Calculated properties

(100)-oriented Si0.5Ge0.5 with a 2×1 surface whose dimer atoms each carry one H, etch step (*Ge)(*Si)(*SiH)Ge(OH) + H2O(g) + H2O(g) → (*Ge)(*SiH)Ge(OH)2 + *SiH + H2O(g) (H2O breaking the Ge-Si back bond, with a second H2O as the proton's relay), at the Ge that starts bonded to O at 1.81, Si at 2.40, Si at 2.48 and Ge at 2.45 Å, whose 2.40 Å bond breaks, 1.22 nm² cell by transition-state theory on rev-vdW-DF2//r2SCAN+rVV10 (remark: r2SCAN+rVV10 missed its lab check on barriers; one random arrangement of the alloy) → log10 of the rate constant of crossing the barrier in s⁻¹ (from the adsorbed state, 25 °C) -17.7, log10 of the rate constant of crossing the barrier in s⁻¹ (from the adsorbed state, 250 °C) -5.3, log10 of the rate constant of crossing the barrier in s⁻¹ (from the adsorbed state, 600 °C) 1.3
InAs(110) surface without adsorbates, reaction Zn(C2H5)2(g) → ZnC2H5* + C2H5* (dissociative adsorption; ZnC2H5 goes to the As atom and C2H5 to the In atom) at two bonded surface atoms (bare In and bare As), 1.57 nm² cell by transition-state theory on rev-vdW-DF2//r2SCAN+rVV10 (remark: r2SCAN+rVV10 missed its lab check on barriers) → log10 of the rate constant of crossing the barrier in s⁻¹ (from the adsorbed state, 400 °C) 9.1, log10 of the rate constant of crossing the barrier in s⁻¹ (from the adsorbed state, 550 °C) 9.7, log10 of the rate constant of crossing the barrier in s⁻¹ (from the adsorbed state, 700 °C) 10.1
amorphous HfO2 with a surface OH concentration of 6.7 per nm², reaction O-H* + O-HfCl3* → (O)2HfCl2* + HCl (later ligand exchange; following O-H* + HfCl4 → O-HfCl3* + HCl; the grafted Hf is bonded to one O and one OH of the surface), 1.19 nm² cell by transition-state theory on HSE06-D3(BJ)//r2SCAN+rVV10 (remark: r2SCAN+rVV10 missed its lab check on barriers; a higher saddle may lie on the way; may be largely strain; one patch of a glass that a learned potential made; the products lie above the transition state) → log10 of the rate constant of crossing the barrier in s⁻¹ (100 °C) 0.8, log10 of the rate constant of crossing the barrier in s⁻¹ (200 °C) 3.2, log10 of the rate constant of crossing the barrier in s⁻¹ (300 °C) 4.7, log10 of the rate constant of crossing the barrier in s⁻¹ (400 °C) 5.8
hydroxylated bixbyite In2O3(111) with 3.4 bridging OH/nm², reaction O-Sn(tBu)(NMe2)2* + H2O → O-Sn(tBu)(NMe2)(OH)* + HNMe2 (co-reactant's ligand exchange; following O-H* + Sn(tBu)(NMe2)3 → O-Sn(tBu)(NMe2)2* + HNMe2; the grafted Sn is bonded to one O of the surface), 1.78 nm² cell by transition-state theory on RPBE//r2SCAN+rVV10 (remark: r2SCAN+rVV10 missed its lab check on barriers; a higher saddle may lie on the way) → log10 of the rate constant of crossing the barrier in s⁻¹ (from the adsorbed state, 300 °C) 5.6, log10 of the rate constant of crossing the barrier in s⁻¹ (from the adsorbed state, 400 °C) 6.6
β-Si3N4(0001) with 6.0 NH2 and 6.0 NH per nm², reaction N-ZrCl(NH2)2* + NH3 → N-Zr(NH2)3* + HCl (co-reactant's ligand exchange; following N-H* + ZrCl4 → N-ZrCl3* + HCl and then N-ZrCl3* + NH3 → N-ZrCl2(NH2)* + HCl and then N-ZrCl2(NH2)* + NH3 → N-ZrCl(NH2)2* + HCl; the grafted Zr is bonded to one N and three NH2 of the surface), 1.50 nm² cell by transition-state theory on rev-vdW-DF2//r2SCAN+rVV10 (remark: r2SCAN+rVV10 missed its lab check on barriers; the products lie above the transition state) → log10 of the rate constant of crossing the barrier in s⁻¹ (from the adsorbed state, 300 °C) 5.0, log10 of the rate constant of crossing the barrier in s⁻¹ (from the adsorbed state, 400 °C) 6.0
hydroxylated α-cristobalite SiO2(101) (single silanols, 4.9 OH/nm²), reaction O-InMe2* + H → O-InMe* + CH4 (ligand's removal by a hydrogen atom; following O-H* + InMe3 → O-InMe2* + CH4; the grafted In is bonded to one O and one OH of the surface), 1.63 nm² cell by transition-state theory on HSE06-D3(BJ)//r2SCAN+rVV10 with a CCSD(T) cluster correction (remark: not checked against measurements; a lower path may exist; an electron probably moves, or a bond changes, on adsorption; the surface has already gained unpaired spins; this method's largest rise lies between other states) → log10 of the rate constant of crossing the barrier in s⁻¹ (from the adsorbed state, 100 °C) 10.6, log10 of the rate constant of crossing the barrier in s⁻¹ (from the adsorbed state, 200 °C) 11.0, log10 of the rate constant of crossing the barrier in s⁻¹ (from the adsorbed state, 300 °C) 11.2, log10 of the rate constant of crossing the barrier in s⁻¹ (from the adsorbed state, 400 °C) 11.4
otherwise H-covered Si(001)-2×1 with rebonded SB steps, reaction CH3* + H* → CH4(g) (recombinative desorption) at the two atoms of the upper terrace's last dimer (Si-CH3 and Si-H), 4.73 nm² cell by transition-state theory on HSE06-D3(BJ)//r2SCAN+rVV10 with a ωB97M-V cluster correction (remark: r2SCAN+rVV10 missed its lab check on barriers; a bare dimer is flat rather than buckled in some state) → log10 of the rate constant of crossing the barrier in s⁻¹ (400 °C) -9.5, log10 of the rate constant of crossing the barrier in s⁻¹ (600 °C) -4.2, log10 of the rate constant of crossing the barrier in s⁻¹ (800 °C) -0.9, log10 of the rate constant of crossing the barrier in s⁻¹ (1000 °C) 1.3
otherwise clean InN(10-10) surface, reaction C2H5* + H* → C2H6(g) (recombinative desorption) at two top atoms that face each other across a trough (In-C2H5 and N-H), 1.61 nm² cell by transition-state theory on r2SCAN+rVV10 (remark: this method missed its lab check on barriers) → log10 of the rate constant of crossing the barrier in s⁻¹ (from the start of the path, 400 °C) 1.8, log10 of the rate constant of crossing the barrier in s⁻¹ (from the start of the path, 550 °C) 3.8, log10 of the rate constant of crossing the barrier in s⁻¹ (from the start of the path, 700 °C) 5.2
bare Pt(111) facet, reaction BCl3 → BCl2* + Cl* (dissociative adsorption), 1.07 nm² cell by transition-state theory on r2SCAN+rVV10 (remark: this method missed its lab check on barriers; its electronic state is in doubt) → log10 of the rate constant of crossing the barrier in s⁻¹ (from the adsorbed state, 100 °C) 11.6, log10 of the rate constant of crossing the barrier in s⁻¹ (from the adsorbed state, 200 °C) 11.9, log10 of the rate constant of crossing the barrier in s⁻¹ (from the adsorbed state, 300 °C) 12.1, log10 of the rate constant of crossing the barrier in s⁻¹ (from the adsorbed state, 400 °C) 12.2
AlN(0001) with co-adsorbed H on surrounding sites, reaction Ga(C2H5)3(g) + NH2* → NH(Ga(C2H5)2)* + C2H6(g) (exchange with a surface group; the two bonds swap partners) at a surface Al atom, H on three top atoms in four, a neighbouring Al bears H, 1.00 nm² cell by transition-state theory on r2SCAN+rVV10 (remark: not checked against measurements; a higher saddle may lie on the way; a lower path may exist; the saddle covers only a later part of the step; the saddle may be that of another motion; the surface rearranged as it relaxed) → log10 of the rate constant of crossing the barrier in s⁻¹ (from an intermediate, 1100 °C) 9.0, log10 of the rate constant of crossing the barrier in s⁻¹ (from an intermediate, 1350 °C) 9.7, log10 of the rate constant of crossing the barrier in s⁻¹ (from an intermediate, 1600 °C) 10.2
(0001) surface of α-Al2O3, hydroxylated with 15.3 bridging OH per nm², reaction O-Ta(NMe2)4* + H2O → O-Ta(NMe2)3(OH)* + HNMe2 (co-reactant's ligand exchange; following O-H* + Ta(NMe2)5 → O-Ta(NMe2)4* + HNMe2; the grafted Ta is bonded to one O of the surface), 1.37 nm² cell by transition-state theory on r2SCAN+rVV10 (remark: this method missed its lab check on barriers; a higher saddle may lie on the way) → log10 of the rate constant of crossing the barrier in s⁻¹ (from the adsorbed state, 300 °C) 6.7, log10 of the rate constant of crossing the barrier in s⁻¹ (from the adsorbed state, 400 °C) 7.4
bare Ag(111) facet, reaction NH3 → NH2* + H* (dissociative adsorption), 1.15 nm² cell by transition-state theory on r2SCAN+rVV10 (remark: this method missed its lab check on barriers) → log10 of the rate constant of crossing the barrier in s⁻¹ (from the adsorbed state, 300 °C) -5.1, log10 of the rate constant of crossing the barrier in s⁻¹ (from the adsorbed state, 400 °C) -2.6
amorphous Si2N2O with surface concentrations [NH2] = 1.7 nm⁻², [OH] = 3.4 nm⁻² and [NH] = 3.4 nm⁻², etch step (*N)(*O)2Si(NH2) + HCl(g) → (*O)2SiCl(NH2) + *NH (HCl breaking the Si-N back bond), at the Si that starts bonded to O at 1.63, O at 1.64, N at 1.71 and N at 1.72 Å, whose 1.72 Å bond breaks, 1.18 nm² cell by transition-state theory on r2SCAN+rVV10 (remark: this method missed its lab check on barriers; a proton is already shared or passed in the adsorbed state; its edge-sharing tetrahedra may be unusually reactive; one patch of a glass that a learned potential made; one site of one small amorphous model; the surface is metastable, as it has a lower form) → log10 of the rate constant of crossing the barrier in s⁻¹ (from the adsorbed state, 25 °C) -8.5, log10 of the rate constant of crossing the barrier in s⁻¹ (from the adsorbed state, 250 °C) 0.7, log10 of the rate constant of crossing the barrier in s⁻¹ (from the adsorbed state, 600 °C) 5.7
otherwise clean GaN(10-10), reaction H* + H* → H2(g) (recombinative desorption) at two bonded surface atoms (B-H and N-H), 1.32 nm² cell by transition-state theory on RPBE//r2SCAN+rVV10 (remark: r2SCAN+rVV10 missed its lab check on barriers) → log10 of the rate constant of crossing the barrier in s⁻¹ (700 °C) 3.8, log10 of the rate constant of crossing the barrier in s⁻¹ (900 °C) 5.4, log10 of the rate constant of crossing the barrier in s⁻¹ (1100 °C) 6.6
clean GaAs(110) surface, etch step *GaCl2 + Cl2(g) → *GaCl2-Cl + Cl (on 1 As), where Cl is shared with Ga (Cl2 splitting its Cl-Cl bond; once the site has reacted with 2 Cl2), 1.35 nm² cell by transition-state theory on HSE06-D3(BJ)//r2SCAN+rVV10 (remark: not checked against measurements; a barrierless path may exist; a higher saddle may lie on the way; a lower path may exist; the molecule first splits at other atoms; the saddle covers only a later part of the step) → log10 of the rate constant of crossing the barrier in s⁻¹ (from the start of the path, 25 °C) 7.4, log10 of the rate constant of crossing the barrier in s⁻¹ (from the start of the path, 250 °C) 9.6, log10 of the rate constant of crossing the barrier in s⁻¹ (from the start of the path, 600 °C) 10.8
hydroxylated rutile SnO2(110), with 4.7 terminal OH and 4.7 bridging OH per nm², reaction O-InMe(dmp)* + H2O → O-In(OH)(dmp)* + CH4 (co-reactant's ligand exchange; following O-H* + InMe2(dmp) → O-InMe(dmp)* + CH4; the grafted In is bonded to two OH of the surface; dmp = 3-dimethylaminopropyl), 1.29 nm² cell by transition-state theory on RPBE//r2SCAN+rVV10 (remark: r2SCAN+rVV10 missed its lab check on barriers; a higher saddle may lie on the way; a lower path may exist; sensitive to the slab's thickness) → log10 of the rate constant of crossing the barrier in s⁻¹ (from the adsorbed state, 300 °C) 0.4, log10 of the rate constant of crossing the barrier in s⁻¹ (from the adsorbed state, 400 °C) 2.2
amorphous Ta2O5 with a surface OH concentration of 4.7 per nm², reaction O-H* + O-AlCl2* → (O)2AlCl* + HCl (later ligand exchange; following O-H* + AlCl3 → O-AlCl2* + HCl; the grafted Al is bonded to one O and two OH of the surface), 1.27 nm² cell by transition-state theory on RPBE//r2SCAN+rVV10 (remark: r2SCAN+rVV10 missed its lab check on barriers; one patch of a glass that a learned potential made; the products lie above the transition state) → log10 of the rate constant of crossing the barrier in s⁻¹ (100 °C) 2.3, log10 of the rate constant of crossing the barrier in s⁻¹ (200 °C) 4.6, log10 of the rate constant of crossing the barrier in s⁻¹ (300 °C) 6.1, log10 of the rate constant of crossing the barrier in s⁻¹ (400 °C) 7.1
bare Ta(110) facet, reaction NMe2* → MeN=CH2* + H* (ligand's decomposition on a metal; following HNMe2 → NMe2* + H), 1.23 nm² cell by transition-state theory on RPBE//r2SCAN+rVV10 (remark: the saddle may be that of another motion; the starting surface has a lower form) → log10 of the rate constant of crossing the barrier in s⁻¹ (from the start of the path, 100 °C) 11.1, log10 of the rate constant of crossing the barrier in s⁻¹ (from the start of the path, 200 °C) 11.4, log10 of the rate constant of crossing the barrier in s⁻¹ (from the start of the path, 300 °C) 11.6, log10 of the rate constant of crossing the barrier in s⁻¹ (from the start of the path, 400 °C) 11.7
otherwise clean Ge(001)-(2×1) surface, reaction SH* → S* + H* (decomposition of an adsorbed fragment; the group's H moves to a surface Ge atom that is bonded to its site, and its S atom bonds to a surface Ge atom that is two bonds from its site) at neighbouring atoms of two dimers in one row (Ge-SH and Ge-H), 2.56 nm² cell by transition-state theory on rev-vdW-DF2//r2SCAN+rVV10 (remark: r2SCAN+rVV10 missed its lab check on barriers; a state with two lone dangling bonds may have a lower, spin-polarized form) → log10 of the rate constant of crossing the barrier in s⁻¹ (300 °C) 2.9, log10 of the rate constant of crossing the barrier in s⁻¹ (400 °C) 4.3, log10 of the rate constant of crossing the barrier in s⁻¹ (500 °C) 5.3
otherwise clean GaSb(110) surface, reaction Cl* + H* → HCl(g) (recombinative desorption) at two top atoms that face each other across a trough (Ga-Cl and Sb-H), 1.58 nm² cell by transition-state theory on r2SCAN+rVV10 (remark: this method missed its lab check on barriers; the products lie above the transition state) → log10 of the rate constant of crossing the barrier in s⁻¹ (400 °C) 9.3, log10 of the rate constant of crossing the barrier in s⁻¹ (550 °C) 9.9, log10 of the rate constant of crossing the barrier in s⁻¹ (700 °C) 10.4
(100) HfF4, ligand transfer F* + GaCl3 → Cl* + GaFCl2, which hands Cl to a top Hf atom (originally bonded to 6 F), 1.52 nm² cell by transition-state theory on HSE06-D3(BJ)//r2SCAN+rVV10 (remark: r2SCAN+rVV10 missed its lab check on barriers; a higher saddle may lie on the way; the products lie above the transition state) → log10 of the rate constant of crossing the barrier in s⁻¹ (from the adsorbed state, 150 °C) 6.3, log10 of the rate constant of crossing the barrier in s⁻¹ (from the adsorbed state, 250 °C) 7.4, log10 of the rate constant of crossing the barrier in s⁻¹ (from the adsorbed state, 350 °C) 8.2
otherwise clean Al0.5Ga0.5N(10-10) surface, reaction CH3* + H* → CH4(g) (recombinative desorption) at two bonded surface atoms (Ga-CH3 and N-H), 1.27 nm² cell by transition-state theory on ωB97M-V//r2SCAN+rVV10 (remark: r2SCAN+rVV10 missed its lab check on barriers; one random arrangement of the alloy) → log10 of the rate constant of crossing the barrier in s⁻¹ (700 °C) 0.4, log10 of the rate constant of crossing the barrier in s⁻¹ (900 °C) 2.6, log10 of the rate constant of crossing the barrier in s⁻¹ (1100 °C) 4.1
otherwise clean GaN(10-10), reaction In(CH3)2* + H* → InCH3* + CH4(g) (elimination from an adsorbed fragment; the group's CH3 leaves with the other site's H) at two bonded surface atoms (Ga-H and N-In(CH3)2), 1.32 nm² cell by transition-state theory on r2SCAN+rVV10 (remark: not checked against measurements; the surface rearranged as it relaxed) → log10 of the rate constant of crossing the barrier in s⁻¹ (700 °C) 1.1, log10 of the rate constant of crossing the barrier in s⁻¹ (900 °C) 3.2, log10 of the rate constant of crossing the barrier in s⁻¹ (1100 °C) 4.8
ZnF2(110), ligand transfer F* + Hacac → acac* + HF, which hands acac to a top Zn atom (originally bonded to 5 F), 1.65 nm² cell by transition-state theory on HSE06-D3(BJ)//r2SCAN+rVV10 (remark: r2SCAN+rVV10 missed its lab check on barriers; a lower path may exist; the products lie above the transition state) → log10 of the rate constant of crossing the barrier in s⁻¹ (from the adsorbed state, 150 °C) 1.6, log10 of the rate constant of crossing the barrier in s⁻¹ (from the adsorbed state, 250 °C) 3.8, log10 of the rate constant of crossing the barrier in s⁻¹ (from the adsorbed state, 350 °C) 5.3